Simulation summary

[TM] NbTlNa₂O₄ (space group I4̄2m): median energy of the optical transitions = 6.813 eV